Computed values

AuCu2In4, (100)-oriented slab, approximately 11 Å thick, indexed in the ordered unit cell, with Ag on the outermost In sites
functional: DFT (PBEsol)
remark: doubtful
density of states N(E) averaged over approximately EF ± 0.2 eV: 0.446 states/eV per atom

Cu5Ge in No. 12
functional: HSE12s
density of states N(E) averaged over approximately EF ± 0.2 eV: 0.213 states/eV per atom

LuAlSi in No. 63, (1 1 0) slab, thickness t = 14.7 Å
functional: r2SCAN meta-GGA
density of states N(E) averaged over approximately EF ± 0.2 eV: 0.383 states/eV per atom

YScPd2, (110)-oriented slab, thickness of about 7 Å, with substitution of the outermost Pd by Ni
functional: WC
density of states N(E) averaged over approximately EF ± 0.2 eV: 0.670 states/eV per atom

orthorhombic PtSi, (0 0 1) slab, thickness t = 11.8 Å
functional: r2SCAN meta-GGA
density of states N(E) averaged over approximately EF ± 0.2 eV: 0.261 states/eV per atom

Pt4In in No. 74
functional: DFT (PBEsol)
density of states N(E) averaged over approximately EF ± 0.2 eV: 0.648 states/eV per atom

Mn5Fe, (010) film, about 11 Å thick, with V for the outermost Mn
functional: DFT-LDA
density of states N(E) averaged over approximately EF ± 0.2 eV: 1.433 states/eV per atom
largest local magnetic moment (spin contribution): 0.000 μ_B

Ti4WRu3 in No. 123, (1 1 0) slab, thickness t = 8.6 Å
functional: HSE06 hybrid DFT
density of states N(E) averaged over approximately EF ± 0.2 eV: 0.675 states/eV per atom

YZrZn2 in No. 123, (1 1 0) slab, thickness t = 9.6 Å
functional: HISS
density of states N(E) averaged over approximately EF ± 0.2 eV: 0.559 states/eV per atom

Y2RuCo in Fm-3m, (110) surface, 14.1 Å film
functional: HSE06 hybrid DFT
remark: doubtful: the cells may be in different spin or electronic states, so their differences needn't come from the stated change
density of states N(E) averaged over approximately EF ± 0.2 eV: 0.523 states/eV per atom

Ir3InAl2 in No. 123, (1 1 0) slab, thickness t = 4.2 Å
functional: DFT (PBEsol)
density of states N(E) averaged over approximately EF ± 0.2 eV: 0.836 states/eV per atom

Sr2PtSn6 in No. 164, (0001) slab, thickness t = 12.0 Å
functional: HSE06 hybrid DFT
remark: doubtful: the cells may differ in a second way, such as a distortion that only some of them made, so their differences needn't come from the stated change
density of states N(E) averaged over approximately EF ± 0.2 eV: 0.472 states/eV per atom

Ru2PtNiAl4 in No. 123, (1 1 0) slab, thickness t = 10.6 Å
functional: r2SCAN+rVV10
remark: doubtful
density of states N(E) averaged over approximately EF ± 0.2 eV: 0.427 states/eV per atom

Fe5CoNi4, (110)-oriented slab, ~8 Å slab cut parallel to {310} of the tetragonal parent structure, with Pt occupying the outermost Fe sites
functional: HSE06 hybrid DFT
remark: doubtful: the cells may be in different spin or electronic states, so their differences needn't come from the stated change
density of states N(E) averaged over approximately EF ± 0.2 eV: 0.252 states/eV per atom
spin polarisation of the electronic states near the Fermi level: -19.84 %

PtPd2Te3Se3 in No. 156, (11-20) slab, thickness t = 7.8 Å
functional: BEEF-vdW
density of states N(E) averaged over approximately EF ± 0.2 eV: 0.440 states/eV per atom

YSc2Ni3, (110)-oriented slab, approximately 9 Å thick
functional: HISS
density of states N(E) averaged over approximately EF ± 0.2 eV: 0.434 states/eV per atom

Sr2Ca2Mg in I4/mmm, (110) surface, 5.9 Å film
functional: optB88-vdW
density of states N(E) averaged over approximately EF ± 0.2 eV: 1.153 states/eV per atom

Nb4Rh in R-3m, (10-11) surface, 11.4 Å film
functional: rev-vdW-DF2
density of states N(E) averaged over approximately EF ± 0.2 eV: 1.035 states/eV per atom

MnRh5In4 in P4/mmm, (101) surface, 12.4 Å film
functional: r2SCAN meta-GGA
density of states N(E) averaged over approximately EF ± 0.2 eV: 0.424 states/eV per atom
spin polarisation of the electronic states near the Fermi level: 11.32 %
largest local magnetic moment (spin contribution): 4.112 μ_B

CoSn2 in No. 140, (1 0 0) slab, thickness t = 9.4 Å
functional: DFT-LDA
density of states N(E) averaged over approximately EF ± 0.2 eV: 0.701 states/eV per atom

V3WCr in No. 12
functional: r2SCAN meta-GGA
density of states N(E) averaged over approximately EF ± 0.2 eV: 1.016 states/eV per atom

Sr3In4Ge2 in C2/m, (110) surface, 8.6 Å film
functional: r2SCAN meta-GGA
density of states N(E) averaged over approximately EF ± 0.2 eV: 0.374 states/eV per atom

BaMg2Ge2 in No. 139, (1 0 0) slab, thickness t = 9.2 Å
functional: DFT-LDA
remark: doubtful
density of states N(E) averaged over approximately EF ± 0.2 eV: 0.215 states/eV per atom

VMoAs4 in No. 8
functional: DFT (PBEsol)
density of states N(E) averaged over approximately EF ± 0.2 eV: 0.542 states/eV per atom
G_Hill: 93.38 GPa
Young's modulus E in the Hill approximation: 230.5 GPa
Poisson's ratio (Voigt–Reuss–Hill average): 0.234
longitudinal sound speed in the polycrystalline material: 5.918 km s⁻¹
S-wave velocity of the polycrystalline material: 3.486 km s⁻¹

Mg2MnPd3 in P-3m1, (10-10) surface, 11.4 Å film
functional: DFT (PBEsol)
remark: not the ground state
density of states N(E) averaged over approximately EF ± 0.2 eV: 0.416 states/eV per atom

NbFeGe in Pnma, (010) surface, 3.8 Å film
functional: r2SCAN+rVV10
density of states N(E) averaged over approximately EF ± 0.2 eV: 0.752 states/eV per atom

Ru3CoAl4 in No. 139, (1 0 0) slab, thickness t = 10.4 Å
functional: r2SCAN+rVV10
density of states N(E) averaged over approximately EF ± 0.2 eV: 0.778 states/eV per atom

TaMo2 in No. 123, (1 1 0) slab, thickness t = 9.0 Å
functional: WC
remark: doubtful
density of states N(E) averaged over approximately EF ± 0.2 eV: 0.755 states/eV per atom

Sc6MnAs2 in No. 189, (10-10) slab, thickness t = 6.2 Å
functional: HSE06 hybrid DFT
density of states N(E) averaged over approximately EF ± 0.2 eV: 0.847 states/eV per atom

Ca3Mg2Al in No. 123, (1 1 0) slab, thickness t = 8.1 Å
functional: HSE06 hybrid DFT
density of states N(E) averaged over approximately EF ± 0.2 eV: 0.580 states/eV per atom

B2 ScPt, (1 1 0) slab, thickness t = 9.2 Å
functional: r2SCAN meta-GGA
density of states N(E) averaged over approximately EF ± 0.2 eV: 0.430 states/eV per atom

TaPtSe3Te in No. 8, isolated sheet, 3-layer
functional: MS0
density of states N(E) averaged over approximately EF ± 0.2 eV: 0.528 states/eV per atom